DFT results

Formula & Space group & Functional & Result \\
\hline
Li$_2$CuAg$_2$Al & I4/mmm & r²SCAN & B$_0$ 67 GPa \\
Cs2TcI6 & Fm-3m & r²SCAN & density 4.75 g/cm3; energy relative to competing phases -84 meV/atom; cohesive energy of the solid 2.69 eV/atom \\